DFT results

crystal  symmetry  method  formation energy [eV/atom]
LiYMgNiAl2  Cmcm  GGA-PBE  -0.40